Calculated properties

crystal & system & functional & remark & E$_a$(forward, 250 °C) in the Arrhenius rate law [eV] & log10 of the forward-reaction A-factor (in 1/s) at 250 °C & log10[k₊ (s⁻¹)] for the forward reaction at 250 °C \\
\hline
amorphous HfO2 with 6.7 OH per nm² & reaction C5H9O2* + H* → tBuCOOH at a full inhibitor layer of pivalic acid (bound by tBuCOOH + OH* → C5H9O2* + H2O; 3.3 per nm²), 1.19 nm² cell & transition-state theory on r²SCAN+rVV10 & this method missed its lab check on layers' densities and losses; from a constrained structure, not a true saddle; one patch of a glass that a learned potential made; with estimated vibrations & 0.91 & 13.5 & 4.7 \\